When the F-Sn pair (F_O–Sn_Ga) in β-Ga2O3 [C2/m] (charge 0, on the O site with 3 Ga at 1.84 to 1.94 Å and the Ga site with 6 O at 1.94 to 2.07 Å, atom: Sn with 5 O at 2.12 to 2.37 Å and 1 F at 2.70 Å, part of the defect) is calculated with HSE06 ΔSCF on r2SCAN geometries (remark: such values missed their lab check, which had only other elements), the Sn 3d core-level binding energy shift relative to substitutional Sn on the Ga site in charge state +1 is -1.76 eV.
When the Na-H pair (Na_Sn–H_i) in α-SnO (charge 0, atom: Sn with 3 O at 2.11 to 2.20 Å, 3.7 Å from the defect) is calculated with PBEsol ΔSCF on r2SCAN geometries (remark: such values missed their lab check, which had only other elements), the change in tin 3d binding energy from its perfect-crystal value is -0.01 eV.
We ran r2SCAN ΔSCF on Bi on Ge's site next to Sn on Ge's site in diamond-cubic Ge [Fd-3m] (at the measured lattice, charge +1, atom: Sn with 3 Ge at 2.57 Å and 1 Bi at 2.81 Å, part of the defect) (remark: such values missed their lab check, which had only other elements; one k-point can split like atoms by about 0.3 eV) and found that its Sn 3d core-level binding energy shift relative to substitutional Sn on the Ge site in charge state 0 is 0.36 eV, its initial-state contribution to the Sn 3d core-level shift relative to substitutional Sn on the Ge site in charge state 0 is 0.40 eV and its final-state component of the Sn 3d CLS (vs. Sn_Ge with q = 0) is -0.04 eV.
When the Mg-Sn pair (Mg_In–Sn_In) in bixbyite In2O3 (charge 0, on the In site with 6 O at 2.13 to 2.23 Å and the In site with 6 O at 2.18 Å, atom: Sn with 6 O at 2.06 to 2.11 Å, part of the defect) is calculated with HSE06 ΔSCF on r2SCAN geometries (remark: such values missed their lab check, which had only other elements), the Sn 3d core-level binding energy shift relative to substitutional Sn on the In site in charge state +1 is -0.46 eV.